[r2SCAN+rVV10] α-cristobalite SiO2(101) with 4.9 single silanols per nm², reaction O-Mn(EtCp)* + H2O → O-Mn(OH)* + EtCpH (co-reactant's ligand exchange; following O-H* + Mn(EtCp)2 → O-Mn(EtCp)* + EtCpH; the grafted Mn is bonded to one O and one OH of the surface), 1.63 nm² cell: ZPE correction to the activation barrier, relative to the adsorbed state = -0.12 eV, zero-point energy correction to the transition-state energy relative to the separated reactants = -0.03 eV, ΔZPE_ads before reaction = 0.09 eV, zero-point energy correction to the reaction energy from the separated reactants to the separated products = 0.07 eV
[RPBE//rev-vdW-DF2] SiHBr* → SiBr* + H* on Si-terminated HfSi(210) (b < c < a): activation energy from the adsorbed reactant = 0.41 eV
[DD-r2SCAN] monoclinic zirconium(IV) oxide [P2₁/c], Cl–Ca complex (ClO–CaZr), most stable configuration of each charge state (remark: not checked against measurements): (-/2-) defect level above the top of the valence band = 5.54 eV, pressure dependence of the (-1/-2) level above E_V, d(E_T − E_V)/dP = 25 meV/GPa, d[E_C − ε(-1/-2)]/dP = -23 meV/GPa
[TASK] Si vacancy near the SiO₂ interface on both polar faces of 4H-SiC (model 4), site bound to 4 C in 4H-SiC, 6.4 Å from interface 2, where its (0001̄) carbon face meets SiO₂ (remark: one site in one model; shallow levels aren't counted; the defect moves or rebonds away from this site): equilibrium defect charge at E_F − E_V = 0, referenced to the 4H-SiC valence band = 2 e, q(E_F = E_C), 4H-SiC = -4 e
[binary-encounter-Bethe (BEB) theory on G0W0 levels//ωB97X-D3(BJ)] gaseous HfF4(NH3), name: amminetetrafluorohafnium (remark: not checked against measurements): total cross section for ionization by electron impact at 15 eV = 0.161 Å², total cross section for ionization by electron impact at 20 eV = 2.07 Å², total cross section for ionization by electron impact at 30 eV = 5.53 Å², total cross section for ionization by electron impact at 50 eV = 9.19 Å², total cross section for ionization by electron impact at 70 eV = 10.7 Å², total cross section for ionization by electron impact at 100 eV = 11.4 Å²
[HSE06-D3//r2SCAN+rVV10] SiH₃(NiPr₂) adsorbed on Ge(100)-(2×1) with one OH and one H per dimer, all OH on the same side of the row, coverage 0.78 per nm², reacted: split into SiC6H17NO (with OH from the surface, unbound) and H (on Ge), 1 Si-H bond opened (remark: not checked against measurements; other products may be lower): adsorption energy with surface reaction, referenced to the gas-phase molecule (exothermic negative) = -1.65 eV
[PBE0-D3(BJ)//ωB97X-D3(BJ)] gas-phase ion-pair formation e⁻ + Mn(OH)(acac) → Mn(OH)⁺ + acac⁻ + e⁻, acac: acetylacetonato (remark: not checked against measurements): thermodynamic energy threshold E_thr at 0 K = 9.13 eV
[PBEsol ΔSCF on r2SCAN+rVV10 geometries] hydroxyl-covered (0001) face of alpha-Al₂O₃ bearing 15.3 bridged OH groups per square nanometre, surface O atom (bonded to 2 Al, and to Ir of the adsorbate; accepting an H bond from O; 0.1 Å below the adsorbate-free surface's top heavy atom) beside the adsorbed product of the step O-H* + Ir(acac)3 → O-Ir(acac)2* + Hacac, adsorbate coverage of 0.73 per nm² (remark: its lab check passed, but had no case like this; the product may have lower forms): O 1s binding energy shift relative to the substrate peak = -0.50 eV
[transition-state theory on r2SCAN+rVV10] (2×1) Si(001) at zero adsorbate coverage, reaction GeH3C4H9(g) → GeH2C4H9* + H* (dissociative adsorption) at neighbouring atoms of two dimers in one row (bare Si and bare Si), simulation cell of area 2.36 nm² (remark: this method missed its lab check on barriers; a state with two lone dangling bonds may have a lower, spin-polarized form): log10 surface reaction rate constant (s⁻¹, from the adsorbed state, 400 °C) = 9.9, log10 surface reaction rate constant (s⁻¹, from the adsorbed state, 600 °C) = 10.5, log10 surface reaction rate constant (s⁻¹, from the adsorbed state, 800 °C) = 10.8, log10 surface reaction rate constant (s⁻¹, from the adsorbed state, 1000 °C) = 11.1
[harmonic transition-state theory on rev-vdW-DF2] the reaction Co(CO)3(NO)* → Co(CO)2(NO)* + CO* on Si-terminated CoSi2(111) precovered with 2.7 N(CH3)2 per nm², 1.12 nm² cell (remark: this method missed its lab check on clean surfaces' barriers; DFT didn't follow the whole path; may be too fast, as any rise to the separated fragments isn't counted): log10 of the rate constant of the forward reaction in s⁻¹ at 200 °C = 5.6, log10 of the rate constant of the forward reaction in s⁻¹ at 300 °C = 6.5, log10 of the rate constant of the forward reaction in s⁻¹ at 400 °C = 7.1
[DFT-HSE06] self-trapped holes (a peroxide at charge +2) in amorphous InGaZnO4 of low density (5.53 g/cm³), on atoms within a few Å of an O site at the top of the valence band, originally bonded to Ga at 1.95 Å, Zn at 1.97 Å, Zn at 2.04 Å, Zn at 2.08 Å (remark: a learned potential made the glass; not checked against measurements, and a related check on crystals missed; a single hole may be bound too weakly; one site in one model; includes a lasting rearrangement of the glass; a lower form of another sort isn't counted): effective electron correlation energy (U) = -1.65 eV
[TASK on r2SCAN+rVV10 geometries] ferroelectric Pca2_1 Hf₀.₅Zr₀.₅O₂(001) film sandwiched between O-terminated RuO₂(100) electrodes under short-circuit conditions, 8 cation planes thick, ordered alloy, rutile RuO2 strained to fit the film, abrupt single-domain model, polarization counted from cubic fluorite, with 1/2 O removed and 1/2 F added for each outermost cation at its top interface, at the bottom electrode (remark: the same calculation in r2SCAN+rVV10 missed its lab check; an electrode reconstructed; sensitive to spin; includes any change in the interface's bonding): ΔΦ_B for electrons (P away from electrode − P toward electrode) = 1.75 eV
[DFT-r2SCAN] SiC (carborundum) [F4̄3m], under uniaxial compression along [110], all other stress components relaxed: length of the most stretched Si–C bond at 0% compressive strain = 1.886 Å, length of the most stretched Si–C bond at 0.8% compressive strain = 1.885 Å, length of the most stretched Si–C bond at 2% compressive strain = 1.884 Å, length of the most stretched Si–C bond at 4% compressive strain = 1.881 Å, length of the most stretched Si–C bond at 6% compressive strain = 1.878 Å, length of the most stretched Si–C bond at 8% compressive strain = 1.874 Å
[r2SCAN+rVV10] organosilicate glass (SiCOH) with CH3/Si = 1 (Si₂₂C₂₂O₃₃H₆₆ model), reaction Si-CH3 + HBr → Si-Br + CH4 of one molecule with one Si-CH3 bond, one bond chosen as typical, d = 1.84 Å, attacked Si: O 1.62/1.63/1.63 Å, C 1.84 Å, leaving C: 3 H + 1 Si, at 111/111/111° to the bond (remark: barely checked against measurements; the glass is a bond-switching model; probably about 0.2 eV too low, to judge by coupled cluster on molecules): transition-state energy relative to the gas-phase molecule and pristine glass = 1.52 eV, ΔE‡ relative to the molecule's lowest minimum beside the bond = 1.64 eV
[PBEsol ΔSCF on r2SCAN+rVV10 geometries] bare, unpassivated (101̄0) AlN, surface Al atom (bonded to 3 N, and to Co of the adsorbate; level with the adsorbate-free surface's top heavy atom) beside intact adsorbed CoCp(CO)2, adsorbate coverage of 1.08 per nm² (remark: its lab check passed, but had no case like this; its calibration, in a metal, may not carry over): Al 2p3/2 binding energy (referenced to the vacuum level of the adsorbate-free surface, calibrated to one measured line) = 77.77 eV
[DFT-r2SCAN] ferroelectric orthorhombic hafnium(IV) oxide, O–H complex (Oᵢ–Hᵢ), charge -3, C1 symmetry, local vibrational mode: the 4th highest of 4, mostly of atoms other than the defect's H and O (remark: may lie within the host's longitudinal optical band): mode KE fraction on one nearby O = 0.45, fraction of the mode's kinetic energy on one O atom 2.30 Å from the defect O atom = 0.14, fractional contribution of the defect's oxygen atom to the kinetic energy of the mode = 0.09, fraction of the mode's kinetic energy on one O atom 2.36 Å from the defect O atom = 0.03
[rev-vdW-DF2] Rh(CH₂CHCH₂)₃* + O* → Rh(CH₂CHCH₂)₂* + CH₂CH(CH₂)O* on Rh(211) predosed to 7.9 O per nm², A = 1.78 nm² (remark: this method missed its lab check on clean surfaces' barriers; the barrier may be far too high, as the path may not begin at the reactant's lowest pose; the surface itself rearranges; the layer rearranges into a higher form than its reference, and a lower one may exist; only an estimate, as no saddle converged; it binds differently on the clean surface; the clean surface's cell may differ in width; the clean surface's value is doubtful): difference in gas-referenced transition-state energy between the covered and clean surfaces (covered − clean) = 4.42 eV
[harmonic transition-state theory on r2SCAN+rVV10//rev-vdW-DF2] the reaction Ni(CH3CH(CH3)NCHCHNC(CH3)CH3)(iPr-dad)* → Ni(iPr-dad)* + CH3CH(CH3)NCHCHNC(CH3)CH3* on Ni(111), iPr-dad: 1,4-diisopropyl-1,4-diazabutadiene (remark: the same calculation in rev-vdW-DF2 missed its lab check on barriers; the saddle has no imaginary mode on a rigid slab; its magnetic state may differ from rev-vdW-DF2's; close to its periodic image, so may depend on the cell's size): log10 of the backward rate constant in site⁻¹ s⁻¹ at 300 °C and unit coverages = 1.6
[rev-vdW-DF2] HI(ads) on Ru(0001) at a preadsorbed hfac coverage of 1.3 nm⁻², 1.59 nm² cell, hfac: hexafluoroacetylacetonate: shortest adsorbate-to-substrate I–Ru bond distance = 2.75 Å, iodine–hydrogen bond length in the adsorbate = 1.69 Å
[HSE06 + one-dimensional multiphonon theory] zinc-blende gallium monophosphide, vacant P site (VP), spin-polarized, total moment 1 μB at charge state 0 and 0 μB at charge state -1 (remark: one charge is never the lowest (negative U); from an extrapolated curve; such values missed their lab check badly, and real capture can be far faster): direct multiphonon-emission cross section for conduction-band electron capture at 300 K, q = 0 = 4.5e-18 cm², direct multiphonon-emission cross section for conduction-band electron capture at 150 K, q = 0 = 2.2e-20 cm², direct multiphonon-emission cross section for conduction-band electron capture at 450 K, q = 0 = 3e-17 cm², electron trapping coefficient at 300 K via direct multiphonon emission, trap charge state 0 prior to capture = 8.6e-11 cm³/s, thermal activation energy of σ_n near 300 K, electron capture at q = 0 = 0.15 eV
[PBE0-D3(BJ)//ωB97X-D3(BJ)] the gas-phase ligand exchange MoH2(EtCp)2 + AlH3 → MoH3(EtCp) + AlH2(EtCp) (remark: not checked against measurements): 298 K enthalpy of the transition structure for elementary step 2 of 2 on the singlet PES relative to infinitely separated reactants = -0.3 kJ/mol
[r2SCAN+rVV10//rev-vdW-DF2] reaction Hf(CH3)2Cp2* → Hf(CH3)Cp2* + CH3* on Hf/N-terminated HfN(100) (remark: the same calculation in rev-vdW-DF2 missed its lab check; an adsorbed state has a lower form, perhaps behind a barrier): activation energy from the adsorbed reactant = 0.60 eV
[DFT-r2SCAN] Zn2SnO4 (P4122) with H on 1.56% of the O sites (7.7×10²⁰ cm⁻³), periodic array of neutral dopants, site beside 3 Zn and 1 Sn, at the undoped r2SCAN lattice, site symmetry 1, no spin-orbit coupling (remark: not checked against measurements): Fermi level relative to the conduction band minimum in the rigid-band model of the undoped host with the same number of electrons = 0.966 eV, g(E_F) of the undoped host in the rigid-band model at equal electron concentration = 1.5e+21 per eV per cm³
[DFT-r2SCAN] amorphous gallium-zinc oxide (5:1 Ga:Zn), O atom (bonded to 2 Ga and 1 Zn; 3.36 Å from the defect) at an O vacancy holding two H (charge +2; as one H on metal and a hydroxyl; the missing O was bonded to 2 Ga and 1 Zn; nearest metals Ga at 1.8 Å, Ga at 2.1 Å, Zn at 2.5 Å, Ga at 2.9 Å and Ga at 3.1 Å) (remark: such values missed their lab check; a learned potential made the glass): nuclear quadrupole coupling constant C_Q of ¹⁷O = 5.89 MHz, asymmetry parameter η of the electric field gradient tensor = 0.21
[DFT-PBEsol] Nb monomer on Cu(110) (remark: the same calculation in r2SCAN+rVV10 missed its lab check on barriers; the adatom is metastable, as it's lower once it enters or rearranges the surface; functionals disagree on its spin): hopping diffusion barrier E_hop along the lowest-barrier direction = 0.128 eV, hopping diffusion barrier along the second easiest direction = 2.064 eV, surface exchange barrier = 0.128 eV
[r2SCAN-D4//ωB97X-D3(BJ)] NiCl₂···H₂S precursor complex on the gas-phase oxidative-addition pathway to NiH(SH)Cl₂, in the S = 1 spin state (remark: not checked against measurements): H(298 K) − ΣH(free reactants, 298 K) = -74.8 kJ/mol
[DFT-r2SCAN] molybdenite (moly disulfide) [P6₃/mmc], Cl–C complex (ClS–CS), 2H polytype, at the measured lattice, charge +1, C3v symmetry, local vibrational mode: the highest of 2: harmonic isotopic shift Δν relative to ¹²C on ¹³C labeling of the defect's C atom = -22.4 cm⁻¹
[DFT-r2SCAN] InSb (F-43m) with Cd replacing 6.25% of the In atoms (9.0×10²⁰ cm⁻³), ordered doping with neutral centers, lattice parameters constrained to undoped r2SCAN+rVV10 values, excluding spin-orbit coupling (remark: not checked against measurements): E_VBM − E_F = 0.292 eV, energy difference between the conduction band edge and the Fermi level (E_c − E_F) = 0.423 eV
[r2SCAN+rVV10] bilayer of H-MoSTe (S-Mo-Te from the bottom) sliding from AbA BcB to AbA CaC stacking, stacking listed bottom to top, anions in uppercase (remark: not checked against measurements; rough, as the gap is nearly or fully closed): peak interlayer shear stress (out of AbA BcB stacking) = 569 MPa
[HSE06-D3(BJ) on r2SCAN+rVV10 geometries] bilayer of WSiGeN4 (N-Ge-N-W-N-Si-N from the bottom) on WSiGeN4 (N-Si-N-W-N-Ge-N from the bottom) midway between AbBcBbA BcCaCcB and AbBcBbA CaAbAaC stacking, stacking listed bottom to top, anions in uppercase (remark: not checked against measurements; sensitive to the layer spacing, which this method didn't relax): E_rel vs. AbBcBbA BcCaCcB stacking = 19.49 meV per unit cell
[ωB97M-V//r2SCAN+rVV10] C₂H₄ on hydroxylated wurtzite-phase ZnO(0001) carrying 5.6 μ-OH groups per nm², undissociated, 0.92 molecules/nm² (remark: not checked against measurements; the slab has an unscreened polarization field; a bond of the surface opens): adsorption energy (negative if bound) = -0.51 eV
[HSE06-D3(BJ)//r2SCAN+rVV10 with a ωB97M-V cluster correction] β-Si₃N₄(0001) surface with 6.0 NH₂ groups and 6.0 NH groups per nm², etch step (*N)2(*NH)SiH + HCl(g) → (*N)2(*NH)SiCl + H2(g) (HCl replacing H), in-plane cell area of 1.50 nm² (remark: r2SCAN+rVV10 missed its lab check on barriers; a higher saddle may lie on the way; a proton is already shared or passed in the adsorbed state): ΔE‡ relative to the adsorbed reactants = 1.99 eV